Calculated properties

formula & symmetry & case & method & remark & result & measured \\
\hline
tetragonal Ir$_2$MgAl & #123 & - & DFT (PBEsol) & - & atomic volume 13.9 Å^3/atom & - \\
W4MoS6Te4 & - & Br substituting for S (site 2 of 6) in a sheet, 1 in 18 & r2SCAN+D3(BJ)-ATM & doubtful: the run may have ended in a false, metastable or unconverged electronic or spin state & net spin magnetisation per cell 0.000 μB; maximum local spin moment 0.000 μB & - \\
triclinic Sn$_3$PO$_4$F$_3$ & #1 & N$_{O}$ (1-fold site), on 1 of 12 sublattice sites & HSE06 hybrid DFT & - & unit cell dimension a 12.16 Å; lattice constant c 4.711 Å; mean nearest-neighbor distance d$_{NN}$ of the dopant site 1.646 Å; atomic volume change ΔΩ/Ω$_0$ -0.271 % & - \\
rhombohedral In$_4$P$_3$Sb & #160 & (11-20) face, 10.7 Å thick & SCAN+rVV10 & - & electron affinity χ 4.09 eV & - \\
InP & P42/mnm & (100) surface, 7.2 Å film & HSE12s & - & electron affinity χ 3.73 eV & InP (F-43m): electron affinity 4.3 eV ((100) face, cleaned and annealed surface, UV photoemission) \\
monoclinic Ba$_2$Zn$_2$PAsO & #8 & (010) face, 6.1 Å thick & r2SCAN meta-GGA & - & mean nearest-neighbour distance 2.290 Å; slab thickness between the outermost nuclei 4.630 Å; minimum atomic pair distance r$_{min}$ 1.908 Å & - \\
Sn2Si2Ge3 & Cm & - & DFT (PBEsol) & - & unit cell dimension a 7.177 Å; lattice parameter b 4.143 Å; lattice constant c 23.81 Å & - \\
cubic Cu$_2$O & #224 & (311) face, 5.1 Å thick & vdW-DF & - & electron affinity χ 4.48 eV & Cu2O (cuprite, Pn-3m): electron affinity 3.1 eV (300 K, approximate) \\
monoclinic Hf$_3$Ni$_4$Ge$_2$Si$_2$ & #12 & - & r2SCAN meta-GGA & - & unit cell dimension a 7.464 Å; lattice parameter b 12.72 Å; lattice constant c 3.846 Å & - \\
rhombohedral BaTl$_2$S$_2$ & #166 & In$_{Tl}$, on 1 of 14 sublattice sites & MACE-MPA-0 (machine-learned potential) & doubtful: it includes the strain energy of another functional's geometry & ΔE$_{sub}$ 0.25 eV & - \\
monoclinic Hf$_2$Sn$_2$S$_5$Se$_3$ & #6 & V$_{Se}^{×}$ (site 1 of 3), 24-site supercell & r2SCAN+D3(BJ) & - & mean radial displacement of the defect's first coordination shell (positive outward) 0.005 Å; max. displacement of host atoms 0.631 Å & - \\
Ca6SnSiO2 & Pmma & - & DFT (PBEsol) & - & atomic volume 21.1 Å^3/atom & - \\
tetragonal TiVSi & #129 & - & DFT (PBEsol) & - & atomic volume 14.2 Å^3/atom & - \\
Zr4Ti7MnV4 & I4mm & - & DFT (PBEsol) & - & density of states N(E) averaged over approximately E$_F$ ± 0.4 eV 1.475 states/eV per atom & - \\
Mn3Pd7 & C2/m & - & DFT (PBEsol) & not the ground state & polycrystalline longitudinal sound velocity 4.908 km/s; polycrystalline transverse sound velocity 2.419 km/s; Debye temperature from elastic wave velocities 332.8 K & - \\
tetragonal Pt$_2$Si & #139 & Zr$_{Pt}$, on 1 of 16 sublattice sites & SOGGA11 & - & density of states N(E) averaged over approximately E$_F$ ± 0.4 eV 0.425 states/eV per atom & - \\
tetragonal FeCuAl & #129 & (100) face, 5.8 Å thick & HSE06 hybrid DFT & - & density of states N(E) averaged over approximately E$_F$ ± 0.2 eV 0.218 states/eV per atom; near-E$_F$ spin polarization 0.72 %; maximum local spin moment 3.092 μB & - \\
trigonal Pd$_2$CuIn & #156 & (11-20) face, 4.4 Å thick & HISS & - & calculated energy gap 0.00 eV & - \\
monoclinic CdSbP & #5 & - & HSE06 hybrid DFT & - & formation energy -0.07 eV per atom & - \\
hexagonal Ta$_3$VN$_4$ & #187 & Vac$_{V}^{×}$, 32-site supercell & r2SCAN meta-GGA & doubtful: the moment doesn't fit the electron count, so bands are partly filled on this k-mesh & net spin magnetisation per cell 1.266 μB; maximum local spin moment 0.559 μB & - \\
Nb12InAl3 & Pmmm & neutral Nb vacancy (site 4 of 5), 32-atom cell, from the pure elements & PET-OMat-S (machine-learned potential) & - & E$_f$ 2.01 eV & - \\
rhombohedral MgTi$_3$O$_6$ & #148 & (11-20) face, 7.7 Å thick & r2SCAN meta-GGA & - & ionization potential (IP) 4.10 eV & - \\
tetragonal Ti$_2$NbPd & #123 & - & SOGGA & - & density of states N(E) averaged over approximately E$_F$ ± 0.2 eV 0.890 states/eV per atom; avg. Fermi velocity v$_F$ 3.583 10⁵ m/s & - \\
RuSn8 & P-62m & - & MACE-MPA-0 (machine-learned potential) & - & C44 17.12 GPa; Poisson's ratio (Hill) 0.424; polycrystalline longitudinal sound velocity 3.019 km/s; polycrystalline transverse sound velocity 1.095 km/s; Debye temperature from elastic wave velocities 125.6 K & - \\
ferroelectric LiNbO$_3$ & - & Cd$_{Nb}$, on 1 of 8 sublattice sites & HSE06 hybrid DFT & - & unit cell dimension a 5.161 Å; lattice constant c 14.11 Å; average bond length at the dopant site (6 nearest neighbors) 2.227 Å; atomic volume change ΔΩ/Ω$_0$ 3.040 % & - \\
CuMoO$_4$-III & #2 & - & WC & not the ground state; doubtful: the run may have ended in a false, metastable or unconverged electronic or spin state & maximum local spin moment 0.000 μB & - \\
cubic ScRhCu$_4$ & #216 & Lu$_{Sc}$, on 1 of 4 sublattice sites & rev-vdW-DF2 & doubtful: it includes the strain energy of another functional's geometry & ΔE$_{sub}$ -0.03 eV & - \\
orthorhombic InSbTe$_3$ & #62 & - & rVV10 & - & calculated energy gap 0.29 eV & - \\
rhombohedral Ga$_5$N$_2$As$_2$Sb & #160 & (11-20) face, 5.6 Å thick & r2SCAN+D3(BJ) & - & surface energy σ 0.50 J m⁻² & - \\
NiSn & P63/mmc & (10-10) surface, 13.6 Å film & r2SCAN meta-GGA & - & surface energy σ 1.26 J m⁻² & - \\
PuRu & Pm-3m & - & DFT (PBEsol) & doubtful & density of states N(E) averaged over approximately E$_F$ ± 0.2 eV 2.491 states/eV per atom; avg. Fermi velocity v$_F$ 1.900 10⁵ m/s; near-E$_F$ spin polarization 78.89 %; maximum local spin moment 4.467 μB & - \\
Ga2Se3 & C2/m & neutral Se interstitial, 30-atom cell & HSE06+D3(BJ) & - & calculated largest energy gap near the Fermi level 0.986 eV; calculated E$_{gap}$ (HOMO-LUMO) 0.986 eV & undoped Ga2Se3 (phase not stated): band gap 1.9 eV \\